## Ca3Al4Zn2 [No. 189]
MACE-MPA-0 (machine-learned potential) results
incompressibility: 49 GPa

## Zr2TaNbO8F2 [No. 3], biaxially strained by +2.25% in the (001) plane, cell otherwise fixed
DD-RSH-CAM results
computed minimum direct energy gap: 6.304 eV

## Ag3VS2Se2 [No. 35]
DFT-PBEsol results
remark: doubtful
electron effective mass m*: 3.91 mₑ

## Li4Ag4Se3S [No. 8]
DFT-PBEsol results
longitudinal sound velocity vl (polycrystalline): 3.521 km/s
transverse sound velocity vt of the polycrystalline aggregate: 1.689 km/s
elastic Debye temperature θD: 212.5 K

## NaPbIrH6 [No. 156]
PET-OMAD-S (machine-learned potential) results
formation energy per atom: -0.17 eV/atom

## Si5C3SnGe [Cm]
hybrid DFT (HSE06) results
remark: doubtful: the cell and its end members may not have kept one structure
mixing energy relative to Si5C3Ge2 and Si5C3Sn2 in the Imm2 structure: 14.73 meV atom⁻¹

## ScInN2 [No. 47]
r2SCANh results
computed bandgap energy: 2.25 eV

## GaB3Sb2As2 [Cm], +2% uniaxial strain along [010]
DFT-PBEsol results
average volume per atom: 17.8 Å³ per atom